{"compound": "La2Co2Ga2C", "space_group": "C2/m", "system": "(20-1) surface, ending in Ga over Co", "method": "r²SCAN", "surface relaxation Δz of the outer Ga atoms (relative to the slab center, outward positive) [angstrom]": 0.01}
{"compound": "CdS", "space_group": "P63mc", "system": "Li on Cd's site, site 2b at 1/3 2/3 0.83", "method": "HSE", "(-/+) thermodynamic transition level above the valence band edge [eV]": 0.39, "(-/+) thermodynamic transition level below the conduction band edge [eV]": 1.78}
{"compound": "hexagonal lanthanum oxide", "space_group": "P-3m1, no. 164", "system": "La vacancy", "method": "PBE0", "metastable (3-/2-) thermodynamic transition level above the valence band edge [eV]": 1.36}
{"compound": "monoclinic hafnium oxide", "system": "Al dopant on a Hf site complexed with an Al dopant on a Hf site", "method": "HSE", "remark": "the host may rearrange around Al_Hf–Al_Hf(+2); a lower state of Al_Hf–Al_Hf(+2) may be missing", "μ_spin(q = +2) [Bohr magnetons]": 2}
{"compound": "LaRhGe3(0 0 1)", "space_group": "I4mm, no. 107", "system": "terminated by La over Ge", "method": "r²SCAN", "vacuum work function [eV]": 2.6}
{"compound": "Ta3Zn2N(1 1 0)", "space_group": "P4_132, no. 213", "system": "terminated by 2 Ta over 2 Zn", "method": "r²SCAN", "average surface stress (fxx + fyy)/2 (positive in tension) [N/m]": 1.6}
{"compound": "CsNa2Si17", "space_group": "Fd-3m", "system": "(110) surface, ending in Si over 3 Si", "method": "r²SCAN", "vacuum work function [eV]": 3.9}
{"compound": "SnTeSe4", "space_group": "C2/m, no. 12", "method": "HSE", "calculated monolayer bandgap Eg [eV]": 0.87}
{"compound": "CaPd3P", "space_group": "Aea2", "system": "(100) surface, ending in P over 2 Pd", "method": "r²SCAN", "vacuum work function [eV]": 5.3}
{"compound": "CsY(SeO4)2", "space_group": "P-3m1, no. 164", "system": "O vacancy", "method": "DD-RSH-CAM", "remark": "further charges may be stable; The perfect crystal gains by a distortion that a defect or a carrier set off in another calculation, so it is probably unstable at 0 K, and these numbers are for the undistorted form", "(0/+) thermodynamic transition level above the valence band edge [eV]": 2.98, "(0/+) thermodynamic transition level below the conduction band edge [eV]": 6.53}
{"compound": "smithsonite (zinc carbonate)", "space_group": "R-3c, no. 167", "system": "Eu dopant on a Zn site, at the defect's most favorable μ limit", "method": "r²SCAN with HSE06 band edges", "formation energy in the +1 charge state with the Fermi level at the valence band maximum [eV]": -1.64, "formation energy in the 0 charge state with the Fermi level at the valence band maximum [eV]": 1.34}
{"compound": "rock salt titanium carbide", "system": "single tungsten impurity atom", "method": "r²SCAN", "remark": "it replaces Ti; with a chemical potential of -1.96 eV for the replaced atom", "solution energy relative to the elemental solute [eV]": -0.94}